Computed values

According to G0W0 with spin-orbit coupling, AlSiTe3 in R-3 has a calculated band gap of 1.99 eV.
According to r²SCAN, Sr4Cl5F3 in Pm has a volume of 21.6 Å³ per atom.